Calculated properties

[r²SCAN+rVV10] Ta₂C(0001) (P3̄m1)/InSe(0001) (R3m) stack, lattice match 2: shortest nearest-neighbour distance across the interface = 2.50 Å, interface dipole potential = -0.253 eV